crystal & space group & system & experimental value & functional & remark & result \\
\hline
Al3AsGa2P4 & Imm2, orthorhombic & -2.4% biaxial strain parallel to (010) & - & DFT-r2SCAN & - & energy relative to the unstrained cell 14.28 meV/atom; mean in-plane stress, positive in tension -4.646 GPa \\
AgAsBa2 & R3m, rhombohedral & - & - & DFT-PBEsol & - & mean electron mass 0.38 electron masses \\
InIrRhTa & I-4m2, tetragonal & keeping the ZrIrRhIn lattice & - & DFT-r2SCAN & doubtful & Drude plasma energy (in the basal plane) 2.324 eV \\
o-hafnia & Pca21, orthorhombic & - & HfO2 (phase not stated): thermal conductivity = 1.14 W/(m K) (298 to 698 K) & PET-OMAD-S (machine-learned potential) & - & mean lattice thermal conductivity at 300 K 10.77 W/(m K); mean lattice thermal conductivity at 300 K with a single isotope of each element 10.80 W/(m K) \\